Computed values

Within DFT (r2SCAN), TiPd (P4/nmm, No. 129) (without spin polarization) is found to have a mass density of 8.16 g/cm³, a cohesion energy of 4.92 eV per atom and a total density of states (TDOS) at E_F of 0.748 per eV per atom.

Within DFT (r2SCAN), Mg4TeSe2S (P-4m2) is found to have a mass density of 3.19 g/cm³, an energy relative to competing phases of 33 meV per atom and a cohesion energy of 3.53 eV per atom.

Ti2SiN (P63/mmc, No. 194) was studied in DFT (r2SCAN), where its mass density equals 4.68 g/cm³, its energy relative to competing phases equals 59 meV per atom, its cohesion energy equals 6.02 eV per atom and its total density of states (TDOS) at E_F equals 0.32 per eV per atom.

BaIn2Te4 (Cccm, No. 66) was studied in r2SCAN+rVV10, where its mass density equals 5.51 g/cm³, its energy relative to competing phases equals -56 meV per atom and its cohesion energy equals 3.46 eV per atom.

beta-Zn2P2O7 was studied in DFT (r2SCAN), where its mass density equals 4.28 g/cm³, its energy relative to competing phases equals 10 meV per atom and its cohesion energy equals 4.87 eV per atom. As measured, Zn2P2O7 (α, C2/c) has a density of 4.13 g/cm³ (single crystal, X-ray density, X-ray diffraction).

Within DFT (r2SCAN), CsMo3S3 (P63/m, No. 176) is found to have a mass density of 5.05 g/cm³, an energy relative to competing phases of -64 meV per atom and a cohesion energy of 4.75 eV per atom.

Mg3Ga2Se6 (R3, No. 146) was studied in DFT (r2SCAN), where its mass density equals 3.90 g/cm³, its energy relative to competing phases equals 44 meV per atom and its cohesion energy equals 3.45 eV per atom.

Within r2SCAN+rVV10, AlSiCN (Pmm2, No. 25) is found to have a mass density of 3.24 g/cm³, an energy relative to competing phases of 192 meV per atom and a cohesion energy of 6.08 eV per atom.

Fe3Al4 (I4/mmm, No. 139) was studied in DFT (r2SCAN), where its mass density equals 5.14 g/cm³, its energy relative to competing phases equals 55 meV per atom, its cohesion energy equals 4.25 eV per atom and its total density of states (TDOS) at E_F equals 0.38 per eV per atom.

Within r2SCAN+rVV10, Ag2HgGeSe3S (Pmn21) is found to have a mass density of 6.27 g/cm³, an energy relative to competing phases of 14 meV per atom and a cohesion energy of 3.03 eV per atom.

Ag2SnSe2S (Cmc21) was studied in DFT (r2SCAN), where its mass density equals 5.46 g/cm³, its energy relative to competing phases equals 17 meV per atom and its cohesion energy equals 3.13 eV per atom.

ScTeS (Cmcm) was studied in r2SCAN+rVV10, where its mass density equals 4.54 g/cm³, its energy relative to competing phases equals 92 meV per atom, its cohesion energy equals 4.80 eV per atom and its total density of states (TDOS) at E_F equals 0.26 per eV per atom.